LaI2 [Cm], neutral La vacancy, 36-atom cell; r2SCAN+rVV10; density of electronic states g(E) within roughly 0.4 eV on either side of the Fermi level 0.664 states/eV per atom
Hf3ZrN4 [R3m], neutral Zr vacancy, 32-atom cell; r2SCAN; density of electronic states g(E) within roughly 0.4 eV on either side of the Fermi level 0.293 states/eV per atom
Ba4Ni [Fdd2]; HSE06; density of electronic states g(E) within roughly 0.4 eV on either side of the Fermi level 0.765 states/eV per atom
ordered InP0.5As0.5 [P4/mmm], Sb_As center, 1 in 8; HSE06; density of electronic states g(E) within roughly 0.4 eV on either side of the Fermi level 0.425 states/eV per atom
SrHf7C8 [Fmmm], close pair; PBEsol; density of electronic states g(E) within roughly 0.4 eV on either side of the Fermi level 0.294 states/eV per atom
Heusler NbRu2Al, Co_Al center, 1 in 8; BEEF-vdW; density of electronic states g(E) within roughly 0.4 eV on either side of the Fermi level 0.336 states/eV per atom; spin polarization P close to the Fermi level -8.73 %; net spin magnetization integrated over the cell 2.718 μB; maximum local spin moment 1.931 μB
Fe2Pt5Ge [Pbam], Bi_Ge center, 1 in 4; HSE06; density of electronic states g(E) within roughly 0.4 eV on either side of the Fermi level 0.209 states/eV per atom; net spin magnetization integrated over the cell 0.002 μB; maximum local spin moment 3.583 μB
La2NiCuGe2 [P-6m2]; r2SCAN; density of electronic states g(E) within roughly 0.4 eV on either side of the Fermi level 0.636 states/eV per atom